{"formula": "KNaSmTaO5", "sg": "P4/nmm", "case": "(100) surface plane, 11.3-Å-thick slab", "xc": "r2SCAN", "calculated VBM–CBM gap [eV]": 0.00}
{"formula": "scheelite-type SrMoO4", "xc": "HLE17", "calculated largest energy gap near the Fermi level [eV]": 3.733, "calculated electronic gap between occupied and empty levels [eV]": 3.733}